Calculated properties

crystal; symmetry; theory; remark; energy of mixing from La3IrO7 and Y3IrO7 in the Cmcm structure [meV/atom]
LaY₂IrO₇; Cmcm, no. 63; PBEsol; doubtful: the cell and its end members may not have kept one structure; -24.77